- Cs$_{2}$MgSnS$_{4}$ (I$\bar{4}$2m, #121): PBEsol conduction-band effective mass 0.38 mₑ
- BaSr$_{2}$CaS$_{4}$ (Cmmm, #65), -1% equibiaxial strain in (001): r2SCAN (remark: doubtful) conduction-band effective mass 0.43 mₑ
- chromium sulfide bromide (C2/m, #12): HSE06 conduction-band effective mass 0.62 mₑ
- In$_{2}$SnI$_{4}$ (C2/m, #12): SG4 (remark: doubtful) conduction-band effective mass 0.39 mₑ
- Mg2CdHgSeTe3 (Pm): AM05 conduction-band effective mass 0.11 mₑ
- C$_{4}$H$_{6}$N$_{4}$O$_{3}$S$_{2}$ (P$\bar{1}$, #2), pressure: 1 GPa: LDA conduction-band effective mass 2.92 mₑ
- C₅H₅ClIAs (P2₁/m): HLE16 (remark: doubtful) conduction-band effective mass 2.24 mₑ
- CaLi$_{4}$Sb$_{2}$ (R$\bar{3}$m, #166): LMBJ conduction-band effective mass 0.43 mₑ
- Cd3Mg3S2Se4 (P3m1), -3% uniaxial strain along [11-20]: HSE06 conduction-band effective mass 0.19 mₑ
- C$_{5}$H$_{12}$Cl$_{2}$N$_{4}$OZn (P$\bar{1}$, #2), pressure: 1.5 GPa: LDA conduction-band effective mass 2.67 mₑ
- Te$_{2}$Se (P6$_{3}$mc, #186), uniaxial strain ε = +3% along [0001]: HSE06+D3 conduction-band effective mass 0.12 mₑ
- Ca$_{8}$Bi$_{3}$SbO$_{2}$ (Amm2, #38): PBEsol conduction-band effective mass 0.20 mₑ